Formula & Case & Theory & Remark & log10[uptake rate on W(110) / uptake rate on SiO₂] at 150 °C \\
\hline
clean W(110) compared with amorphous SiO₂ with an OH density of 4.1 nm⁻² & initial uptake of HfCl4 after the inhibitor HCOOH (100 Pa; a layer with a one-molecule gap in each cell wherever it stays), precursor gas at 10 Pa & transition-state theory on optB88-vdW//r²SCAN+rVV10 (no better than guessing on published processes) & r2SCAN+rVV10 missed its lab check on sticking probabilities; first steps on ideal surfaces, not a film's selectivity; one patch of a glass that a learned potential made; the slab has a lower form; this approach missed its lab check on selectivity; uptake on SiO2 may be too low; uptake on W(110) is rough & 0.0 \\